Crystal & Case & Method & Remark & Result \\
\hline
antipolar orthorhombic (Pbca) Hf0.5Zr0.5O2 with Sr on 6.25% of the cation sites and compensating vacancies on 3.12% of the O sites & clamped to the polar phase's (111) plane at +2% biaxial strain, in its own lowest orientation, one quasi-random Hf15Zr15Sr2O62 cell & r2SCAN+rVV10 & - & effective coordination number of O 3.3; mean bond length of O 2.145 Å \\
zinc blende Al0.75Sc0.25N with C on 2.08% of the anion sites and O on 2.08% of the anion sites & no applied stress, one SQS realization with cell contents Al36Sc12CN46O & r2SCAN+rVV10 & - & effective coordination number of O 3.6; mean bond length of O 1.957 Å; effective coordination number of C 4.0; mean bond length of C 1.943 Å \\
Sc-substituted Zn0.67Mg0.33O in the rocksalt structure (cation-site occupancy: 4.17% Sc, 2.08% compensating vacancies) & no applied stress, one SQS realization with cell contents Zn29Mg16Sc2O48 & r2SCAN+rVV10 & - & effective coordination number of O 5.8; mean bond length of O 2.116 Å \\
wurtzite Zn0.67Mg0.33O with Si on 4.17% of the cation sites and compensating vacancies on 4.17% of the cation sites & stress-free, one quasi-random Zn28Mg16Si2O48 cell & r2SCAN+rVV10 & - & effective coordination number of O 3.6; mean bond length of O 1.924 Å \\
monoclinic P21/c HfO2 co-doped with Sc (3.12%) and V (3.12%) on the cation sublattice & no applied stress, one SQS realization with cell contents Hf30ScVO64 & r2SCAN+rVV10 & - & effective coordination number of O 3.4; mean bond length of O 2.113 Å \\
antipolar orthorhombic (Pbca) ZrO2 with La on 3.12% of the cation sites and V on 3.12% of the cation sites & stress-free, one quasi-random Zr30LaVO64 cell & r2SCAN+rVV10 & - & effective coordination number of O 3.3; mean bond length of O 2.137 Å \\
monoclinic (P21/c) HfO2 with La on 6.25% of the cation sites and P on 6.25% of the cation sites & stress-free, one quasi-random Hf28La2P2O64 cell & r2SCAN+rVV10 & - & effective coordination number of O 2.9; mean bond length of O 2.050 Å \\
Ge-substituted Zn0.67Mg0.33O in the zinc blende structure, 4.17% of cation sites, charge-balanced by empty cation sites (4.17% of cation sites) & no applied stress, one SQS realization with cell contents Zn28Mg16Ge2O48 & r2SCAN+rVV10 & - & effective coordination number of O 3.7; mean bond length of O 1.945 Å \\
monoclinic P21/c ZrO2 co-doped with Ca (6.25%) and Ta (12.5%) on the cation sublattice & no applied stress, one SQS realization with cell contents Zr26Ta4Ca2O64 & r2SCAN+rVV10 & - & effective coordination number of O 3.3; mean bond length of O 2.129 Å \\
Lu-doped antipolar orthorhombic Pbca Hf0.5Zr0.5O2 with 6.25% Lu on the cation sites and 1.56% charge-compensating O vacancies on the O sites & lattice-matched to the polar phase's (111) plane under +2% biaxial strain, own minimum-energy orientation, cation disorder from a single Hf15Zr15Lu2O63 SQS & r2SCAN+rVV10 & - & effective coordination number of O 3.4; mean bond length of O 2.154 Å \\
Si/Ti co-substituted Pca2₁ HfO2 (Si on 6.25% of cation sites, Ti on 6.25% of cation sites) & no applied stress, one SQS realization with cell contents Hf28Si2Ti2O64 & r2SCAN+rVV10 & the polar phase is strongly distorted & effective coordination number of O 2.9; mean bond length of O 2.057 Å \\
P42/nmc tetragonal ZrO2 containing 6.25% scandium and 3.12% tungsten on the metal sites & no applied stress, one SQS realization with cell contents Zr29Sc2WO64 & r2SCAN+rVV10 & - & effective coordination number of O 3.2; mean bond length of O 2.134 Å \\
monoclinic P21/c ZrO2 co-doped with Ge (6.25%) and Ti (6.25%) on the cation sublattice & no applied stress, one SQS realization with cell contents Zr28Ge2Ti2O64 & r2SCAN+rVV10 & - & effective coordination number of O 3.2; mean bond length of O 2.103 Å \\
Sc-substituted Zn0.67Mg0.33O in the rocksalt structure (cation-site occupancy: 8.33% Sc, 4.17% compensating vacancies) & no applied stress, one SQS realization with cell contents Zn26Mg16Sc4O48 & r2SCAN+rVV10 & - & effective coordination number of O 5.7; mean bond length of O 2.115 Å \\
P21/c monoclinic phase of Hf0.75Zr0.25O2 with Ca dopants at 6.25% of cation sites and charge-neutralizing O vacancies at 3.12% of sites & no applied stress, one SQS realization with cell contents Hf23Zr7Ca2O62 & r2SCAN+rVV10 & - & effective coordination number of O 3.4; mean bond length of O 2.130 Å \\
Ce-substituted Zn0.67Mg0.33O in the zinc blende structure, 4.17% of cation sites, charge-balanced by empty cation sites (4.17% of cation sites) & no applied stress, one SQS realization with cell contents Zn28Mg16Ce2O48 & r2SCAN+rVV10 & - & effective coordination number of O 3.8; mean bond length of O 1.971 Å \\